fluorinated wurtzite-phase ZnO(101̄0) carrying 11.9 F/nm², surface Zn atom (bonded to 2 F and O, and to F of the adsorbate; 1.1 Å below the adsorbate-free surface's top heavy atom) beside reacted F2 (split into 2 × F (on Zn)), 0.75 nm⁻² coverage
functional: PBEsol ΔSCF on r2SCAN+rVV10 geometries
remark: its lab check passed, but had no case like this; the surface is metastable, as it has a lower form; its calibration, in a metal, may not carry over; other products may be lower
EB(Zn 2p3/2) (adsorbate-free surface E_vac = 0, calibrated to one experimental line): 1028.66 eV

GaN(0001), with OH on three in four of the top Ga atoms and H2O on the rest, Zn atom (in C2H5Zn; bonded to C, and to 3 O of the surface) of the adsorbed product of the step O-H* + ZnEt2 → O-ZnEt* + C2H6, coverage 0.95 per nm²
functional: HSE06 ΔSCF on r2SCAN+rVV10 geometries
remark: its lab check passed, but had no case like this; the slab has an unscreened polarization field; the surface is metastable, as it has a lower form; the slab's own field lowers the top's lines by roughly 0.2 eV against the substrate's; its calibration, in a metal, may not carry over; the product may have lower forms
EB(Zn 2p3/2) (adsorbate-free surface E_vac = 0, calibrated to one experimental line): 1026.02 eV